compound, theory, remark, result
oxygen-transfer redox reaction RuH2(PF3)3(g) + N2O(g) → RuH2(O)(PF3)3(g) + N2(g), r²SCAN-D4//ωB97X-D3(BJ), the same calculation in ωB97M-V missed its lab check on activation energies; a far lower saddle may exist, relative enthalpy of the triplet transition state for step 1 of 2 at 298 K (separated reactants = 0) 155.8 kJ/mol
the gas-phase ligand exchange Ti(N(CH3)2)4 + SiH2Cl2 → TiH(N(CH3)2)3 + SiHCl2N(CH3)2, PBE0-D3(BJ)//ωB97X-D3(BJ), not checked against measurements, relative enthalpy ΔH of the singlet TS in step 2 of 2 at 298 K (separated reactants as zero) 26.0 kJ/mol